Calculated properties

* NH2/NH-terminated amorphous Si3N4 (4.3 NH2/nm², 4.3 NH/nm²), reaction [C6H4N3]* + Ru(tmm)(CO)3 → [C6H4N3]Ru(tmm)(CO)2* + CO (Ru(tmm)(CO)3 = tricarbonyl(trimethylenemethane)ruthenium) at a full inhibitor layer of benzotriazole (bound by benzotriazole + NH2* → C6H4N3* + NH3; 3.4 per nm²), less one molecule per cell,, 1.16 nm² slab cell, gas phase at 10 Pa: transition-state theory on ωB97M-V//r2SCAN+rVV10 (remark: not checked against measurements; from a constrained structure, not a true saddle; its edge-sharing tetrahedra may be unusually reactive; one patch of a glass that a learned potential made; the slab has a lower form; with estimated vibrations) lg(k/s⁻¹) for the reaction starting from the adsorbed state, 250 °C -4.1
* amorphous SiO2 with 4.1 OH per nm², reaction [CH3O3S]* + Ru(EtCp)2 → EtCp* + [CH3O3S]Ru(EtCp) (Ru(EtCp)2 = bis(ethylcyclopentadienyl)ruthenium) at a full inhibitor layer of methanesulfonic acid (bound by MeSO3H + OH* → CH3SO3* + H2O; 3.4 per nm²), less one molecule per cell,, 1.45 nm² cell, gas at 10 Pa: transition-state theory on ωB97M-V//r2SCAN+rVV10 (remark: not checked against measurements; from a constrained structure, not a true saddle; one patch of a glass that a learned potential made; the constraint may raise the top; the slab has a lower form; with estimated vibrations) lg(k/s⁻¹) for the reaction starting from the adsorbed state, 250 °C -27.3
* bare tungsten(110), reaction [C2H5S]* + Hf(NMe2)4 → NMe2* + [C2H5S]Hf(NMe2)3 (Hf(NMe2)4 = tetrakis(dimethylamido)hafnium) at a full inhibitor layer of diethyl sulfide (bound by Et2S → C2H5S* + C2H5*; 2.7 per nm²), 1.48 nm² slab cell, gas phase at 10 Pa: transition-state theory on optB88-vdW//r2SCAN+rVV10 (remark: not checked against measurements; from a constrained structure, not a true saddle; the constraint may raise the top; with estimated vibrations) lg(k/s⁻¹) for the reaction starting from the adsorbed state, 250 °C -10.9
* amorphous Ta2O5 with 4.7 OH per nm², reaction [C5H7O2]* + HfCl4 → Cl* + [C5H7O2]HfCl3* at a full inhibitor layer of acetylacetone (enol) (bound by Hacac + OH* → C5H7O2* + H2O; 3.1 per nm²), less one molecule per cell,, 1.27 nm² cell, gas at 10 Pa: transition-state theory on HSE06-D3(BJ)//r2SCAN+rVV10 (remark: not checked against measurements; a higher saddle may lie on the way; from a constrained structure, not a true saddle; one patch of a glass that a learned potential made; the slab has a lower form; with estimated vibrations) lg(k/s⁻¹) for the reaction starting from the adsorbed state, 250 °C -3.5
* amorphous HfO2 film surface with an areal OH density of 6.7/nm², reaction O-H* + HfI4 → O-HfI3* + HI at a full inhibitor layer of butanethiol (bound by BuSH + OH* → C4H9S* + H2O; 3.3 per nm²), 1.19 nm² slab cell, gas phase at 10 Pa: transition-state theory on rev-vdW-DF2//r2SCAN+rVV10 (remark: not checked against measurements; one patch of a glass that a learned potential made; with estimated vibrations) lg(k/s⁻¹) for the reaction starting from the adsorbed state, 250 °C -0.2
* amorphous Al2O3 film surface with an areal OH density of 7.2/nm², reaction SiMe3(NMe2) → SiMe3* + NMe2* (SiMe3(NMe2) = (dimethylamino)trimethylsilane), 1.11 nm² slab cell, gas phase at 10 Pa: transition-state theory on ωB97M-V//r2SCAN+rVV10 (remark: r2SCAN+rVV10 missed its lab check on sticking probabilities; one patch of a glass that a learned potential made; the slab has a lower form; with estimated vibrations) lg(k/s⁻¹) for the reaction starting from the adsorbed state, 250 °C -0.5
* bare ruthenium(0001), reaction HfCp(NMe2)3 → Hf(C5H5)(NMe2)2* + NMe2* (HfCp(NMe2)3 = (cyclopentadienyl)tris(dimethylamido)hafnium) at a full inhibitor layer of benzaldehyde (bound by benzaldehyde → C7H5O* + ½ H2; 2.5 per nm²), less one molecule per cell,, 1.57 nm² slab cell, gas phase at 10 Pa: transition-state theory on rev-vdW-DF2//r2SCAN+rVV10 (remark: not checked against measurements; with estimated vibrations) lg(k/s⁻¹) for the reaction starting from the adsorbed state, 250 °C -9.1